With r2SCAN meta-GGA, we obtain for a Ga atom (with a share of the trapped electrons; neighbours O at 1.88, 1.91 and 1.92 Å; nearest metal In at 2.65 Å; 3.42 Å from the defect) at interstitial H (charge -1; as a hydroxyl; nearest metals In at 2.4 Å, Ga at 2.4 Å, In at 2.6 Å, In at 2.6 Å and In at 3.1 Å) in amorphous indium-gallium oxide (2:1 In:Ga) (remark: such values missed their lab check; a learned potential made the glass; metals trap two of the electrons, and in HSE06 such forms are almost never as stable as charge +1; includes a lasting rearrangement of the glass) a ⁷¹Ga QCC (C_Q) of -17.0 MHz and an asymmetry parameter η of the electric field gradient tensor of 0.15.

With LAK on r2SCAN geometries, we obtain for a Ga atom (bonded to 5 O; 3.92 Å from the defect) at interstitial H (charge +1; as a hydroxyl; nearest metals Ga at 2.3 Å, Ga at 2.6 Å, Ga at 2.8 Å, Ga at 2.8 Å and Ga at 2.8 Å) in amorphous indium-gallium oxide (1:5 In:Ga) (remark: such values missed their lab check; a learned potential made the glass) a ⁷¹Ga QCC (C_Q) of 11.1 MHz.

Calculations on a Ga atom (bonded to 4 O at 1.80 to 1.90 Å) (the lower in coupling of 2 such) in amorphous mixed oxide of indium, gallium and zinc in the atomic proportions 1:4:1 (defect-free, melt-quenched sample 8) with r2SCAN meta-GGA (remark: such values missed their lab check; a learned potential made the glass) yield a ⁷¹Ga QCC (C_Q) of -18.8 MHz and an asymmetry parameter η of the electric field gradient tensor of 0.55.

Calculations on a Ga atom (bonded to 4 O; 3.45 Å from the defect) at interstitial H (charge -1; as a hydroxyl; nearest metals Zn at 2.2 Å, Zn at 2.3 Å, Zn at 2.3 Å, Zn at 2.4 Å and Zn at 2.5 Å) in amorphous gallium-zinc oxide (1:5 Ga:Zn) with LAK on r2SCAN geometries (remark: such values missed their lab check; a learned potential made the glass; it may ionize in a larger cell; metals trap two of the electrons, and in HSE06 such forms are almost never as stable as charge +1) yield a ⁷¹Ga QCC (C_Q) of -18.1 MHz.

With r2SCAN meta-GGA, we obtain for a Ga atom (bonded to 5 O at 1.90 to 1.96 Å) (the lower in coupling of 2 such) in amorphous Ga-Zn oxide (Ga:Zn = 5:1) (defect-free, quenched sample 4) (remark: such values missed their lab check; a learned potential made the glass) a ⁷¹Ga QCC (C_Q) of 5.2 MHz and an asymmetry parameter η of the electric field gradient tensor of 0.61.

Calculations on a Ga atom (bonded to 4 O; 3.73 Å from the defect) at interstitial H (charge -1; as a hydroxyl; nearest metals Ga at 2.4 Å, Ga at 2.4 Å, Ga at 2.9 Å, Ga at 3.3 Å and Ga at 3.4 Å) in amorphous Ga2O3 with LAK on r2SCAN geometries (remark: such values missed their lab check; a learned potential made the glass; metals trap two of the electrons; includes a lasting rearrangement of the glass) yield a ⁷¹Ga QCC (C_Q) of -8.2 MHz.

With LAK on r2SCAN geometries, we obtain for a Ga atom (neighbours O at 1.85, 1.89, 1.96 and 2.24 Å; H at 1.60 Å; nearest metal Ga at 2.89 Å; 1.6 Å from the defect) at an O vacancy holding one H (charge +1; as H on metal; the missing O was bonded to 2 Ga and 1 Zn; nearest metals Ga at 1.8 Å, Zn at 2.0 Å, Ga at 3.1 Å, Ga at 3.5 Å and Zn at 3.6 Å) in amorphous gallium-zinc oxide (1:1 Ga:Zn) (remark: such values missed their lab check; a learned potential made the glass) a ⁷¹Ga QCC (C_Q) of 20.5 MHz and an asymmetry parameter η of the electric field gradient tensor of 0.58.

Calculations on a Ga atom (bonded to 6 O; 3.71 Å from the defect) at an O vacancy (charge +2; the missing O was bonded to 1 In and 2 Ga; nearest metals Ga at 1.7 Å, Ga at 2.0 Å, In at 2.5 Å, Ga at 3.0 Å and Ga at 3.0 Å) in amorphous indium-gallium oxide (1:2 In:Ga) with r2SCAN meta-GGA (remark: such values missed their lab check; a learned potential made the glass) yield a ⁷¹Ga QCC (C_Q) of -11.9 MHz and an asymmetry parameter η of the electric field gradient tensor of 0.62.

With r2SCAN meta-GGA, we obtain for a Ga atom (bonded to 4 O at 1.83 to 1.87 Å) in amorphous Ga-Zn oxide (Ga:Zn = 2:1) (defect-free, quenched sample 7) (remark: such values missed their lab check; a learned potential made the glass) a ⁷¹Ga QCC (C_Q) of -13.0 MHz and an asymmetry parameter η of the electric field gradient tensor of 0.12.

With r2SCAN meta-GGA, we obtain for a Ga atom (with a share of the trapped electrons; neighbours O at 1.84, 1.94 and 1.95 Å; nearest metal Ga at 2.56 Å; 1.67 Å from the defect) at an O vacancy (charge 0; the missing O was bonded to 2 In and 2 Ga; nearest metals Ga at 1.5 Å, Ga at 1.7 Å, In at 2.5 Å, In at 2.7 Å and In at 3.6 Å) in amorphous indium-gallium oxide (3:1 In:Ga) (remark: such values missed their lab check; a learned potential made the glass) a ⁷¹Ga QCC (C_Q) of -18.9 MHz and an asymmetry parameter η of the electric field gradient tensor of 0.76.

Calculations on a Ga atom (bonded to 4 O; 2.91 Å from the defect) at interstitial H (charge +1; as a hydroxyl; nearest metals Ga at 2.2 Å, Zn at 2.4 Å, Zn at 2.6 Å, Ga at 2.9 Å and In at 2.9 Å) in amorphous mixed oxide of indium, gallium and zinc in the atomic proportions 2:1:3 with HSE06 on r2SCAN geometries (remark: such values missed their lab check; a learned potential made the glass) yield a ⁷¹Ga QCC (C_Q) of 16.7 MHz.

With HSE06 on r2SCAN geometries, we obtain for a Ga atom (bonded to 4 O at 1.85 to 1.90 Å) in amorphous In-Ga-Zn oxide (In:Ga:Zn = 3:2:1) (defect-free, quenched sample 3) (remark: such values missed their lab check; a learned potential made the glass) a ⁷¹Ga QCC (C_Q) of 10.9 MHz.

Calculations on a Ga atom (bonded to 5 O at 1.84 to 2.22 Å) in amorphous In-Ga-Zn oxide (In:Ga:Zn = 2:3:1) (defect-free, quenched sample 7) with HSE06 on r2SCAN geometries (remark: such values missed their lab check; a learned potential made the glass) yield a ⁷¹Ga QCC (C_Q) of 30.0 MHz.

With LAK on r2SCAN geometries, we obtain for a Ga atom (bonded to 4 O; 3.48 Å from the defect) at an O vacancy holding one H (charge +1; as H on metal; the missing O was bonded to 1 In and 2 Ga; nearest metals Ga at 1.8 Å, Ga at 2.2 Å, In at 3.3 Å, In at 3.4 Å and Ga at 3.5 Å) in amorphous mixed oxide of indium, gallium and zinc in the atomic proportions 1:2:1 (remark: such values missed their lab check; a learned potential made the glass) a ⁷¹Ga QCC (C_Q) of -13.2 MHz.

Calculations on a Ga atom (bonded to 4 O; to 5 O without the defect; 2.81 Å from the defect) at interstitial H (charge -1; as a hydroxyl; nearest metals Zn at 2.5 Å, Ga at 2.5 Å, Zn at 2.6 Å, Ga at 2.7 Å and Zn at 2.8 Å) in amorphous mixed oxide of indium, gallium and zinc in the atomic proportions 1:1:2 with HSE06 on r2SCAN geometries (remark: such values missed their lab check; a learned potential made the glass; metals trap two of the electrons, and in HSE06 such forms are almost never as stable as charge +1; includes a lasting rearrangement of the glass) yield a ⁷¹Ga QCC (C_Q) of 20.7 MHz.